Q: What does r²SCAN with HSE06 band edges give for interstitial Al in zinc-blende ZnSe (F-43m) (in the growth that favours it most, with chemical potentials relative to the elements of -0.07 eV for Al) (remark: a lower state may be missing; not checked against measurements)?
A: The E$_{f}$(q = +2, E$_{F}$ = E$_{VBM}$) is -0.04 eV.

Q: What does rev-vdW-DF2 give for Al_3 cluster on Si(111):H with each top-layer Si atom bonded to one H (unreacted with the surface) (remark: the same calculation in r2SCAN+rVV10 missed its lab check; rests on an intact structure that is metastable against reacting with the surface; the flat form may be barely stable, or a saddle; the flat form isn't level)?
A: The energy of the heaped or upright form less the flat-lying form is 0.08 eV.

Q: What does PBE0-D3(BJ)//ωB97X-D3(BJ) give for the gas-phase dissociative electron attachment e⁻ + ZrS → Zr⁻ + S (remark: not checked against measurements; a ground state's spin is unsure; an atom's spin-orbit lowering may be too small)?
A: The 0 K thermochemical threshold energy is 5.17 eV.

Q: What does HSE06 on r²SCAN geometries give for a Ga atom (bonded to 4 O; 3.39 Å from the defect) at an O vacancy (charge 0; the missing O was bonded to 2 In and 1 Zn; nearest metals In at 1.6 Å, In at 2.3 Å, Ga at 2.8 Å, Zn at 2.9 Å and Ga at 3.4 Å) in amorphous phase of In-Ga-Zn-O with 3:2:1 cation stoichiometry (remark: such values missed their lab check; a learned potential made the glass)?
A: The ⁷¹Ga quadrupolar coupling constant C_Q is 9.3 MHz.

Task: estimate the rev-vdW-DF2//r²SCAN+rVV10 result for the reaction SiHCl3(g) → SiHCl2* + Cl* (dissociative adsorption; SiHCl2 goes to the P atom and Cl to the Si atom) at the two atoms of one dimer (bare Si and bare P) on otherwise H-terminated Si(001)-(2×1) (2.36 nm² surface cell) (remark: not checked against measurements).
Answer: E$_{ads}$ before reaction (negative = bound) -0.37 eV and overall reaction energy, from the separated reactants to the product -0.73 eV

Task: estimate the r²SCAN with HSE06 band edges result for a Ni interstitial defect (Ni$_\text{i}$) in cubic calcium fluoride (remark: a lower state may be missing; less sure for a partly filled d or f shell; an unsure finite-size correction; the carriers may be the host's own; a charge may not be stable; the host's gap may be too narrow).
Answer: (3+/2+) thermodynamic transition level above the valence band edge 0.69 eV and (3+/2+) thermodynamic transition level below the conduction band edge 8.76 eV

Q: What does r²SCAN give for an extra Ga atom in amorphous Ta2N (relaxed from the largest voids, mean over sites) (remark: a learned potential made the glass)?
A: The atoms-in-molecules (AIM) charge on Ga at the saddle of the easiest diffusion jump is -0.43 e, the Bader volume of Ga at the transition state of the easiest hop is 17.0 Å3, the m_Ga at the transition state (TS) of the lowest-barrier hop is 0.0 Bohr magnetons and the d$_{NN}$(Ga) at the saddle point of the lowest-barrier hop is 2.28 angstrom.

Q: What does r²SCAN give for an O vacancy with added H near the interface of amorphous Al2O3 on amorphous InGaZnO4 (0.7 Å into the amorphous InGaZnO4 from interface 2) (remark: one site in one model; the passivant doesn't stay bonded at the defect; this method missed its lab check)?
A: The O-H bond length, charge state +3 is 0.969 angstrom, the harmonic O–H stretching wavenumber in charge state +3 is 3694 cm-1, the anharmonic O–H stretch-mode frequency at charge state +3 is 3514 cm-1, the harmonic O-D bond-stretching wavenumber, charge state q = +3 is 2689 cm-1 and the ν$_{anh}$(O-D), charge +3 is 2593 cm-1.

Q: What does detailed balance with unit sticking on rev-vdW-DF2 give for SiI$_{3}$OH on Si-terminated Mo$_{3}$Si(110) (remark: this method missed its lab check on binding energies)?
A: The log10 of the desorption rate constant in s⁻¹ at 200 °C is -6.1, the log10 of the desorption rate constant in s⁻¹ at 300 °C is -2.0 and the log10 of the desorption rate constant in s⁻¹ at 400 °C is 0.9.

Q: What does DD-RSH-CAM give for a Fe-on-Si substitution (Fe$_\text{Si}$) in α-silicon nitride (6c Wyckoff site, 4 N neighbors, mean distance 1.74 Å) (remark: less sure for a partly filled d or f shell; a charge may not be stable; this method missed its lab check)?
A: The (+/0) thermodynamic transition level above the valence band edge is 0.53 eV and the (+/0) thermodynamic transition level below the conduction band edge is 6.72 eV.

Q: What does r²SCAN on HSE06 geometries give for a Si interstitial (Si$_\text{i}$) in alpha-quartz silica (charge +3, spin 1/2, about C1 symmetry, nucleus: O with 2 Si at 1.62 to 1.65 Å, 2.53 Å from the atom with the most spin) (remark: this charge is never the stable one)?
A: The ¹⁷O C$_{Q}$ is -4.21 MHz and the spin density integrated over the atom's Voronoi cell is 0.099 electrons.

Q: What does harmonic transition-state theory on rev-vdW-DF2 give for the bond-breaking step NH$_{3}$* → NH$_{2}$* + hydrogen adatom on molybdenum (110) with a preadsorbed CH$_{2}$CHCH$_{2}$ density of 1.8 nm⁻² (surface cell area 1.12 nm²) (remark: this method missed its lab check on clean surfaces' barriers)?
A: The log10 k$_{f}$(200 °C) in s⁻¹ is 6.9, the log10 k$_{f}$(300 °C) in s⁻¹ is 7.9, the log10 k$_{f}$(400 °C) in s⁻¹ is 8.5 and the log10 k$_{b}$ (s⁻¹ per site, unit coverages) at 300 °C is -1.1.

Q: What does DD-RSH-CAM give for a N interstitial defect (N$_\text{i}$) in beta-gallium(III) oxide (C2/m, monoclinic)?
A: The nearest-neighbour N–O distance, charge state +3 is 1.18 angstrom, the nearest-neighbour N–O distance, charge state +1 is 1.21 angstrom and the nearest-neighbour N–O distance, charge state 0 is 1.31 angstrom.

Task: estimate the HSE06 on r²SCAN geometries result for GaAs (F-43m) with Cd on 3.7% of the Ga sites (8.1×10²⁰ cm⁻³) (periodic array of neutral dopants, at the undoped r2SCAN lattice, no spin-orbit coupling) (remark: not checked against measurements).
Answer: penetration of the Fermi level into the valence band 0.257 eV and distance of the Fermi level below the bottom of the conduction band 1.448 eV

Task: estimate the LAK on r²SCAN geometries result for an In atom (bonded to 4 O; to 5 O without the defect; 2.19 Å from the defect) at an O vacancy (charge 0; the missing O was bonded to 4 In; nearest metals In at 1.8 Å, In at 2.2 Å, In at 2.3 Å, In at 2.5 Å and In at 3.7 Å) in amorphous phase of In-Ga-Zn-O with 5:1:3 cation stoichiometry (remark: such values missed their lab check, which had only other elements; a learned potential made the glass).
Answer: indium-115 quadrupolar coupling C_Q 261 MHz

Q: What does ωB97M-V//ωB97X-D3(BJ) give for the gas-phase reaction SiCl(CH3)3 + cyclo[OSiH2OSiH2OSiH2OSiH2] → Si(CH3)3(OSiH2OSiH2OSiH2OSiH2Cl) (second reactant: a molecular model of a siloxane ring of four Si; surface modeled: silica)?
A: The ratio of the Eckart tunneling-corrected to the uncorrected rate constant for the highest TS at 100 °C is 1, the ratio of the Eckart tunneling-corrected to the uncorrected rate constant for the highest TS at 200 °C is 1, the ratio of the Eckart tunneling-corrected to the uncorrected rate constant for the highest TS at 300 °C is 1 and the ratio of the Eckart tunneling-corrected to the uncorrected rate constant for the highest TS at 400 °C is 1.